Simulation summary

Compound, Space group, Case, Theory, Remark, Substitution energy [eV]
Pb3O4, P42/mbc, "Ge substituting for Pb (3-fold site), 1 in 12", TM, doubtful: it includes the strain energy of another functional's geometry, -0.1
rhombohedral Ga4Ir2RuSr, "R-3m, No. 166", "Na_Sr, 1 in 4", HSE06, -, 1.6
CsCl-type uranium antimonide, -, "As_Sb, 1 in 16", PBEsol, -, -0.6
tetragonal Au3TiZn2, "P4/mmm, No. 123", "Li_Zn, 1 in 8", PBEsol, -, -0.7
tetragonal Co3FeSi4Y2, "P-4m2, No. 115", "Cu_Co (site 2 of 3), 1 in 12", SevenNet-l3i5 (machine-learned potential), -, 0.9
hexagonal As3TeY4, "P63/mmc, No. 194", "Cl_Te, 1 in 6", LDA, doubtful: it includes the strain energy of another functional's geometry, -0.1
tetragonal C2CaCoFe, "I-4m2, No. 119", "Sr_Ca, 1 in 5", r²SCAN, -, 0.3
tetragonal barium peroxide, -, "Hf_Ba, 1 in 16", WC, doubtful: it includes the strain energy of another functional's geometry, -1.3
rhombohedral Al2As4In5N3, "R3m, No. 160", "Sn_In (site 5 of 5), 1 in 15", PBEsol, -, 0.1
tetragonal zircon BiVO4, I41/amd, "Si substituting for Bi, 1 in 6", PBEsol, -, -0.3
rhombohedral aluminum carbide, -, "vanadium incorporated on the Al sublattice (4-fold site), 1 in 36", PBEsol, -, 1.5
orthorhombic Al3La2SiZn4, "C222, No. 21", "Au_Zn (site 2 of 3), 1 in 12", HSE06, -, -0.9